Calculated properties

| formula | space group | functional | remark | calculated energy band gap [eV] | measured |
|---|---|---|---|---|---|
| KSi₃P₃ | Pmn2₁ | hybrid DFT (HSE06) | - | 1.61 | - |
| KBrCl₂ | Pnma | r2SCAN+rVV10 | - | 2.80 | - |
| BeO | P4₂/mnm | hybrid DFT (HSE06) | - | 9.18 | BeO (bromellite, P63mc): band gap 10.2 eV |
| ZrNiCuSi2 | P4/nmm | DFT (r2SCAN) | - | 0.00 | - |
| kyawthuite (BiSbO₄) | - | DD-r2SCANH with spin-orbit coupling | - | 4.83 | - |
| KCuSe | P6₃/mmc | hybrid DFT (HSE06) | - | 1.35 | - |
| RbHS | Pnma | hybrid DFT (HSE06) | - | 4.25 | - |
| La3Cu4Sn4 | Immm | DFT (r2SCAN) | - | 0.00 | - |
| LiInW₂O₈ | C2/c | hybrid DFT (HSE06) | - | 4.62 | - |
| CaDy₂ThS₆ | P2₁/m | DFT (r2SCAN) | 4f levels left out | 1.14 | - |